DFT results

When Zr₂TeSe₆ (space group #12) is calculated with GGA-PBEsol, the average distance between Zr and its 6 nearest neighbours is 2.686 Å.
When Zr₂N₂O (space group #12) is calculated with HSE06, the average distance between Zr and its 6 nearest neighbours is 2.252 Å.
We ran HSE06+D3 on ZrBr4 (space group P2/c) and found that its average distance between Zr and its 6 nearest neighbours is 2.648 Å.